Calculated properties

monoclinic AlNbO₃ [#12]; r2SCAN, quasi-harmonic to first order; average linear CTE at 300 K (r2SCAN): 3.5 ×10⁻⁶ K⁻¹; average linear thermal expansion coefficient from 300 to 1000 K calculated with r2SCAN: 4.9 ×10⁻⁶ K⁻¹; average Grüneisen parameter at 300 K (r2SCAN): 0.81; thermal pressure coefficient αK_T at 300 K calculated with r²SCAN: 2.08 MPa/K
orthorhombic BaPdP₂O₇ [#62]; G₀W₀@r2SCAN; calculated smallest vertical QP gap minus fundamental QP gap (G₀W₀ without e–h interaction): 0.02 eV
tetragonal AgZn₂InTe₄ [#121], temperature: 900, bands: hse06, carriers: electrons, doping: 19; r2SCAN's bands fitted to HSE06's (with spin-orbit coupling); SOC-included HSE06 gap of the input bands: 1.27 eV
monoclinic Tl₅SrTiVS₈ [#4]; HSE06; calculated E_g^dir: 2.34 eV; calculated fundamental gap including spin–orbit effects: 2.16 eV
tetragonal SrOs₄B₄ [#86]; r2SCAN, with independent particles; extinction coefficient κ of the film at a wavelength of 193 nm: 2.00; optical constant n of the film at a wavelength of 193 nm: 1.79; layer thickness d (OD = 3, λ = 193 nm): 53 nm
orthorhombic NaRuO₃ [#62]; r²SCAN; bulk modulus B_0: 160 GPa
cubic HgTe₃ [#229]; G₀W₀@r2SCAN; τ_e at 2 eV (G₀W₀): 6.9 fs; mean free path for inelastic scattering of 2 eV electrons at the G0W0 level: 8.5 nm; mean free path for inelastic scattering of 5 eV electrons at the G0W0 level: 3.3 nm; G0W0 hole lifetime at 2 eV: 6.9 fs; hole IMFP at 2 eV (G0W0): 6.9 nm
tetragonal ordered Mg₀.₅Hg₀.₂₅Zn₀.₂₅Se [#121], (114) facet; r2SCAN+rVV10; specific surface energy: 0.60 J/m2